Simulation summary

Compound	Space group	Theory	Result
W5SiB2	I4/mcm	a learned potential, quasi-harmonic to first order, on a structure that the potential relaxed and DFT didn't	thermal expansion coefficient along the c axis at room temperature from a machine-learned potential 8.2 ×10⁻⁶ K⁻¹
Ti2TaMo4	R-3m	r2SCAN meta-GGA	formation enthalpy -0.1 eV per atom
Zr5RuSb2	I4/mcm	r2SCAN+rVV10, from the Fermi surface	direction-averaged plasma frequency 2.46 eV
YIrAl	Pnma	GGA-PBE	formation enthalpy -0.9 eV per atom
Th2SnC6	P-3m1	r2SCAN meta-GGA	highest Γ-point phonon frequency without LO–TO splitting 1522 cm^-1; lowest optic-mode frequency ω_opt,min 73 cm^-1; phonon ω_rms 780 cm^-1
NaAcPo2	I41/amd	HSE06 hybrid DFT	magnetic moment 0.0 Bohr magnetons per atom
YPt2Be2C (yttrium platinum beryllium carbide)	I4/mmm	r2SCAN meta-GGA	magnetic moment 0.0 Bohr magnetons per atom
intermetallic DyMg4CuAg4	P4mm	a learned potential, Reuss's bound at 300 K, on a structure that the potential relaxed and DFT didn't	Reuss-averaged bulk modulus B_R at room temperature (ML potential) 60.6 GPa